Q: What does HSE12s give for the (1 1 0) face of Ni8Sb (I4/mmm) (film thickness 10.6 Å)?
A: The net magnetization is 0.78 μB/atom.

Q: What does LDA give for the (1 0 0) face of InNi8 (I4/mmm) (film thickness 7.6 Å)?
A: The net magnetization is 0.43 μB/atom.

Task: estimate the BLYP+U+SOC result for Zn4Eu2SiGe3 (Amm2).
Answer: net magnetization 1.40 μB/atom

Task: estimate the r²SCAN result for the (10-10) surface of CrPdAs (P-62m) (22.4 Å film).
Answer: net magnetization 1.09 μB/atom

Q: What does PBEsol+SOC give for the (0 0 1) face of PuSb (Fm-3m) (film thickness 9.2 Å)?
A: The net magnetization is 2.34 μB/atom.

Task: estimate the HSE12s result for the (11-20) face of Cu5Ni (P-3m1) (film thickness 6.3 Å).
Answer: net magnetization 0.17 μB/atom

Task: estimate the r2SCAN+D3(BJ) result for the (010) surface of CuGeO3 (P21/c) (10.1 Å film).
Answer: net magnetization 0.20 μB/atom

Q: What does r²SCAN give for MoFe4 (I4/mmm) (remark: doubtful)?
A: The net magnetization is 1.86 μB/atom.